{"formula": "BrCl2Cs2IPb", "sg": "Imm2", "xc": "DFT (PBEsol)", "calculated electronic band gap [eV]": 2.15}
{"formula": "SiTiZn2", "sg": "P4/mmm", "case": "+2% (001) biaxial strain", "xc": "hybrid DFT (HSE06)", "calculated electronic band gap [eV]": 0.00}